First-principles data

[HSE06] sapphire (alumina), pair made of the O self-interstitial and a Cl substitutional on O, charge 0, spin 1/2, about C1 symmetry, nucleus: O with 3 Al at 1.81 to 1.98 Å and 1 O at 1.86 Å, part of the defect, 1.86 Å from the atom with the most spin (remark: this charge is never the stable one): isotropic part of the ¹⁷O hyperfine tensor = -69.5 MHz, anisotropic part b of the ¹⁷O hyperfine interaction (A∥ = a_iso + 2b) = -81.6 MHz, ¹⁷O C_Q = -5.48 MHz, asymmetry parameter of the electric-field-gradient (EFG) tensor = 0.65, net unpaired spin inside the atomic Voronoi polyhedron = 0.458 electrons, s contribution to the site's PAW-sphere spin magnetisation = 0.011 electrons
[HSE06] zincite (zinc oxide), pair made of a Li substitutional on Zn and a Li substitutional on Zn, charge -1, spin 1/2, about C1 symmetry, nucleus: O with 4 Zn at 1.95 to 1.99 Å, 3.06 Å from the atom with the most spin: isotropic part of the ¹⁷O hyperfine tensor = -2.65 MHz, anisotropic part b of the ¹⁷O hyperfine interaction (A∥ = a_iso + 2b) = -4.19 MHz, ¹⁷O C_Q = -0.43 MHz, asymmetry parameter of the electric-field-gradient (EFG) tensor = 0.63, net unpaired spin inside the atomic Voronoi polyhedron = 0.021 electrons, s contribution to the site's PAW-sphere spin magnetisation = 0.001 electrons
[PBEsol on HSE06 geometries] magnesium oxide (MgO) [Fm-3m, #225], pair made of a missing O atom and a Ti substitutional on Mg, charge 0, spin 1, about C4v symmetry, nucleus: O with 6 Mg at 2.09 to 2.12 Å, 3.59 Å from the atom with the most spin, mean of 4 alike: isotropic part of the ¹⁷O hyperfine tensor = -3.95 MHz, anisotropic part b of the ¹⁷O hyperfine interaction (A∥ = a_iso + 2b) = -0.82 MHz, ¹⁷O C_Q = -0.03 MHz, net unpaired spin inside the atomic Voronoi polyhedron = 0.010 electrons
[HSE06] quartz (silica) [P3_221, #154], Ir substitutional on Si, charge -2, spin 1/2, about C1 symmetry, nucleus: O with 1 Si at 1.58 Å and 1 Ir at 2.05 Å, part of the defect, 2.05 Å from the atom with the most spin: isotropic part of the ¹⁷O hyperfine tensor = 1.09 MHz, anisotropic part b of the ¹⁷O hyperfine interaction (A∥ = a_iso + 2b) = 0.28 MHz, net unpaired spin inside the atomic Voronoi polyhedron = -0.004 electrons, net p-electron spin within the atom's projector augmented-wave sphere = -0.005 electrons
[r2SCAN on HSE06 geometries] hafnium silicate (HfSiO4) [I4_1/amd, #141], pair made of a missing O atom and a Si antisite on the Hf site, charge -1, spin 1/2, about C1 symmetry, nucleus: O with 1 Si at 1.61 Å and 1 Hf at 2.02 Å, 2.54 Å from the atom with the most spin (remark: in a test radical the isotropic part was over 25% off the all-electron value): isotropic part of the ¹⁷O hyperfine tensor = -25.2 MHz, anisotropic part b of the ¹⁷O hyperfine interaction (A∥ = a_iso + 2b) = -5.41 MHz
[PBEsol on HSE06 geometries] monoclinic zirconia [P2_1/c, #14], pair made of a Ti substitutional on Zr and a La substitutional on Zr, charge -2, spin 1/2, about C1 symmetry, nucleus: O with 1 Ti at 1.92 Å, 1 Zr at 2.05 Å and 1 La at 2.27 Å, 1.92 Å from the atom with the most spin: isotropic part of the ¹⁷O hyperfine tensor = 4.36 MHz, anisotropic part b of the ¹⁷O hyperfine interaction (A∥ = a_iso + 2b) = -2.38 MHz, ¹⁷O C_Q = 2.11 MHz, net unpaired spin inside the atomic Voronoi polyhedron = 0.011 electrons
[r2SCAN on HSE06 geometries] IGZO (InGaZnO4) [P2/m, #10], pair made of a Mg substitutional on Zn and a Li substitutional on Zn, Ga and Zn ordered in rows, charge +1, spin 1, about Cs symmetry, nucleus: O with 1 Ga at 1.92 Å, 1 Li at 1.99 Å and 1 Zn at 2.04 Å, with the most spin, mean of 2 alike (remark: in a test radical the isotropic part was over 25% off the all-electron value): isotropic part of the ¹⁷O hyperfine tensor = -47.0 MHz, anisotropic part b of the ¹⁷O hyperfine interaction (A∥ = a_iso + 2b) = -56.7 MHz
[DD-PBE0 on HSE06 geometries] m-hafnium oxide, pair made of a Nb substitutional on Hf and a N substitutional on O, charge -1, spin 1/2, on the O site with 4 Hf at a mean 2.20 Å, about C1 symmetry, nucleus: O with 3 Hf at 2.13 to 2.25 Å and 1 Nb at 2.17 Å, 2.17 Å from the atom with the most spin: isotropic part of the ¹⁷O hyperfine tensor = 0.19 MHz, anisotropic part b of the ¹⁷O hyperfine interaction (A∥ = a_iso + 2b) = -2.71 MHz, net unpaired spin inside the atomic Voronoi polyhedron = 0.022 electrons
[HSE06] hexagonal lanthanum oxide, pair made of an Y substitutional on La and a Ge substitutional on La, charge 0, spin 1/2, about Cs symmetry, nucleus: O with 1 Ge at 1.92 Å, 2 La at 2.47 Å and 1 Y at 2.51 Å, 1.92 Å from the atom with the most spin (remark: this charge is never the stable one): isotropic part of the ¹⁷O hyperfine tensor = -100 MHz, anisotropic part b of the ¹⁷O hyperfine interaction (A∥ = a_iso + 2b) = -20.9 MHz, ¹⁷O C_Q = -4.59 MHz, asymmetry parameter of the electric-field-gradient (EFG) tensor = 0.01, net unpaired spin inside the atomic Voronoi polyhedron = 0.140 electrons, s contribution to the site's PAW-sphere spin magnetisation = 0.012 electrons
[HSE06] cubic yttrium oxide, pair made of H at an interstitial site and a missing Y atom, charge -1, spin 1/2, on the Y site with 6 O at a mean 2.28 Å, about C1 symmetry, nucleus: O with 3 Y at 2.29 to 2.39 Å, with the most spin (remark: this charge is never the stable one): isotropic part of the ¹⁷O hyperfine tensor = -42.3 MHz, anisotropic part b of the ¹⁷O hyperfine interaction (A∥ = a_iso + 2b) = -127 MHz, ¹⁷O C_Q = -15.3 MHz, asymmetry parameter of the electric-field-gradient (EFG) tensor = 0.04, net unpaired spin inside the atomic Voronoi polyhedron = 0.883 electrons, s contribution to the site's PAW-sphere spin magnetisation = 0.012 electrons
[DD-PBE0 on HSE06 geometries] HZO (HfZrO4) [Pc, #7], S substitutional on O, polar orthorhombic phase, Hf and Zr in alternate (001) planes, charge -1, spin 1/2, on the O site with 1 Hf and 2 Zr at a mean 2.11 Å, about C1 symmetry, nucleus: O with 2 Zr at 2.13 to 2.14 Å and 2 Hf at 2.15 to 2.20 Å, 2.13 Å from the atom with the most spin: isotropic part of the ¹⁷O hyperfine tensor = 1.10 MHz, anisotropic part b of the ¹⁷O hyperfine interaction (A∥ = a_iso + 2b) = -5.81 MHz, ¹⁷O C_Q = -1.07 MHz, net unpaired spin inside the atomic Voronoi polyhedron = 0.071 electrons
[DD-PBE0 on HSE06 geometries] monoclinic gallium oxide, pair made of a Ti substitutional on Ga and a Li substitutional on Ga, charge +2, spin 3/2, on the Ga site with 4 O at a mean 1.84 Å and the Ga site with 6 O at a mean 2.00 Å, about Cs symmetry, nucleus: O with 1 Li at 1.89 Å and 2 Ga at 1.89 to 2.01 Å, 2.99 Å from the atom with the most spin, mean of 2 alike (remark: the ground state is unsure): isotropic part of the ¹⁷O hyperfine tensor = -20.8 MHz, anisotropic part b of the ¹⁷O hyperfine interaction (A∥ = a_iso + 2b) = -42.1 MHz, ¹⁷O C_Q = -12.4 MHz, net unpaired spin inside the atomic Voronoi polyhedron = 0.825 electrons
[PBEsol on HSE06 geometries] rutile titanium dioxide [P4_2/mnm, #136], Co substitutional on Ti, charge +2, spin 3/2, about Cs symmetry, nucleus: O with 3 Ti at 1.94 to 1.97 Å, 3.31 Å from the atom with the most spin, mean of 2 alike (remark: a lower, rearranged state exists): isotropic part of the ¹⁷O hyperfine tensor = -0.79 MHz, anisotropic part b of the ¹⁷O hyperfine interaction (A∥ = a_iso + 2b) = -1.57 MHz, ¹⁷O C_Q = 0.87 MHz, net unpaired spin inside the atomic Voronoi polyhedron = 0.029 electrons
[PBEsol on HSE06 geometries] rutile tin dioxide [P4_2/mnm, #136], Pd substitutional on Sn, charge -1, spin 1/2, about C2h symmetry, nucleus: O with 2 Sn at 1.99 to 2.00 Å and 1 Pd at 2.19 Å, 2.19 Å from the atom with the most spin, mean of 2 alike: isotropic part of the ¹⁷O hyperfine tensor = -70.2 MHz, anisotropic part b of the ¹⁷O hyperfine interaction (A∥ = a_iso + 2b) = -19.4 MHz, ¹⁷O C_Q = 6.86 MHz, net unpaired spin inside the atomic Voronoi polyhedron = 0.128 electrons
[DD-PBE0 on HSE06 geometries] disilicon dinitride oxide (Si2N2O) [Cmc2_1, #36], pair made of an O antisite on the N site and a B substitutional on Si, charge +1, spin 1/2, about C1 symmetry, nucleus: O with 2 Si at 1.65 Å, part of the defect, 2.98 Å from the atom with the most spin: isotropic part of the ¹⁷O hyperfine tensor = 0.78 MHz, anisotropic part b of the ¹⁷O hyperfine interaction (A∥ = a_iso + 2b) = -0.34 MHz, ¹⁷O C_Q = -4.75 MHz, net unpaired spin inside the atomic Voronoi polyhedron = 0.000 electrons
[PBEsol on HSE06 geometries] zinc-blende boron nitride, pair made of a missing B atom and an O substitutional on N, charge -1, spin 1/2, about Cs symmetry, nucleus: O with 3 B at 1.52 Å, part of the defect, 2.82 Å from the atom with the most spin: isotropic part of the ¹⁷O hyperfine tensor = 2.15 MHz, anisotropic part b of the ¹⁷O hyperfine interaction (A∥ = a_iso + 2b) = -0.27 MHz, ¹⁷O C_Q = 8.20 MHz, net unpaired spin inside the atomic Voronoi polyhedron = 0.003 electrons